Calculations on V substituting for Mo (next to 4 Mo and 4 Nb) in Nb7Mo5 (Cmmm) (1 in 10) with r2SCAN yield an electronic density of states near the Fermi level (within about 0.4 eV) of 0.898 states/eV per atom.
With HSE06, we obtain for tetragonal LuAlHF5 (I4mm, No. 107) an enthalpy of formation of -3.4 eV per atom.
With PBEsol, we obtain for the tetragonal Mn2FeB2 (101) surface (P4/mbm, No. 127) (7.7 Å slab) an electronic density of states near the Fermi level (within about 0.2 eV) of 0.803 states/eV per atom, a spin polarisation in the vicinity of the Fermi level of 15.56 % and a maximum local spin moment of 2.918 μ_B.
Calculations on In substituting for Cu in Pt7Cu (Fm-3m) (1 in 4) with HSE12s yield an electronic density of states near the Fermi level (within about 0.4 eV) of 0.832 states/eV per atom.
With HSE12s, we obtain for monoclinic Ca2Rh2In7Sn (Cm, No. 8) (dopants far apart) (remark: doubtful: it includes the strain energy of another functional's geometry) an E_int of the pair (< 0 for attraction) of 0.145 eV.
Calculations on substitutional cadmium on the zinc site (next to 3 In and 6 La) in trigonal LaZnIn (P31m, No. 157) (on 1 of 9 sublattice sites) with vdW-DF3-opt1 yield an electronic density of states near the Fermi level (within about 0.4 eV) of 0.700 states/eV per atom.
Calculations on substitutional carbon on the sulfur site in tetragonal PtS (P42/m, No. 84) (on 1 of 16 sublattice sites) with HSE06 yield a ΔE_sub of 4.5 eV.
With r2SCAN, we obtain for the rhombohedral CdZn2S2Se (11-20) surface (R3m, No. 160) (5.9 Å slab) an electron affinity χ of 3.6 eV.
With PBEsol, we obtain for the cubic IrIn2 (110) surface (Fm-3m, No. 225) (11.2 Å slab) a surface formation energy of 1.1 J/m2.
With PBEsol, we obtain for the (001) surface of FrGaS2 (C2/c) (5.4 Å film) a theoretical direct gap E_g,dir of 2.732 eV.
With r2SCAN, we obtain for substitutional rhodium on the copper site in delafossite ScCuO2 (R-3m, No. 166) (on 1 of 13 sublattice sites) an a of 3.207 angstrom, a c-axis lattice parameter of 17.12 angstrom, a mean dopant–neighbour distance over the 2 closest atoms of 2.019 angstrom and a lattice volume change on a per-atom basis of 0.017 %.
With r2SCAN, we obtain for substitutional silicon on the tin site in cubic BaSnO3 (on 1 of 8 sublattice sites) an a of 4.090 angstrom, a mean dopant–neighbour distance over the 6 closest atoms of 1.885 angstrom and a lattice volume change on a per-atom basis of -2.956 %.
With MACE-MPA-0 (machine-learned potential), we obtain for the tetragonal Ti5ZnGa2 (100) surface (I4/mmm, No. 139) (6.0 Å slab) a surface formation energy of 1.6 J/m2.
Calculations on substitutional aluminum on the indium site in monoclinic Cu3In (C2/m, No. 12) (on 1 of 8 sublattice sites) with HSE06 yield an electronic density of states near the Fermi level (within about 0.4 eV) of 0.230 states/eV per atom.
Calculations on the orthorhombic InBr2 (001) surface (Pnna, No. 52) (15.5 Å slab) with r²SCAN+SOC yield an ionization energy of 6.9 eV.
With r2SCAN, we obtain for neutral titanium on the hafnium site in rhombohedral Hf2Ti3Rh (R-3m, No. 166) (periodic cell with 24 atoms) an electronic density of states near the Fermi level (within about 0.4 eV) of 1.208 states/eV per atom.
With PBEsol, we obtain for the orthorhombic FeIrCo4 (110) surface (Pmmm, No. 47) (6.2 Å slab) (remark: not the ground state) a net magnetic moment μ of 1.5 Bohr magnetons per atom.
Calculations on tetragonal Sr4Mg5La (P4/mmm, No. 123) with PBEsol (remark: without LO-TO splitting) yield a highest-frequency Γ mode without LO–TO splitting of 183 1/cm.
Calculations on trigonal Sc3Cu4Sn2 (P31m, No. 157) with OFR2 yield an electronic density of states near the Fermi level (within about 0.4 eV) of 0.569 states/eV per atom.
With HSE06+D3(BJ), we obtain for Bi substituting for Pt (site 1 of 2) in TiPt4Se10 (P-3m1) (1 in 12) (remark: doubtful: it includes the strain energy of another functional's geometry) a ΔE_sub of 1.6 eV.
Calculations on the rhombohedral BaCoF6 (11-20) surface (R-3m, No. 166) (10.9 Å slab) with PBEsol (remark: doubtful) yield a work function of 7.5 eV.
With BEEF-vdW, we obtain for triclinic RbAuHgS2 (P-1, No. 2) a theoretical largest gap near E_F of 1.657 eV and a theoretical HOMO-LUMO gap of 1.657 eV.
Calculations on a neutral K vacancy in CsKSb3 (Fmmm) (30-atom cell) with r2SCAN yield an average outward displacement of the defect's nearest neighbors of 0.036 angstrom and a maximum atomic displacement in the host lattice of 0.111 angstrom.
With HSE06, we obtain for a film with its surfaces parallel to the (110) planes of TiRu2Ge (~8 Å thick, outermost Ge replaced by Sn) a work function of 4.3 eV.